Computed values

Within DFT (PBEsol), Co2Pd (P-62m) is found to have a cell volume per atom of 12.0 Å3/atom. Within DFT (PBEsol), Cl substituting for Se in a sheet of VSe2 (1 in 24) is found to have a work function φ of 5.40 eV. Within r2SCAN meta-GGA, W(Nb) in MoNb2Ta5C8 (C2/m) (1 out of 4) is found to have a lattice parameter a of 10.88 angstrom, a lattice parameter b of 6.293 angstrom, a c of 6.288 angstrom, an avg. dopant–NN distance (6 neighbors) of 2.214 angstrom and a volume change per atom of -0.529 %. Within AM05, TiTa2HfO8 (Cm) is found to have a DOS within ~0.4 eV of EF of 0.280 states/eV per atom.